DFT results

HCOO adsorbed on the (10-15) surface of ruthenium precovered with 1.2 dmpd per nm², 1.69 nm² cell, dmpd: 2,4-dimethylpentadienyl
functional: rev-vdW-DF2
nearest-neighbour O_ads–Ru_surf distance: 2.09 Å
intra-adsorbate O–C bond length: 1.27 Å
intra-adsorbate C–H bond length: 1.11 Å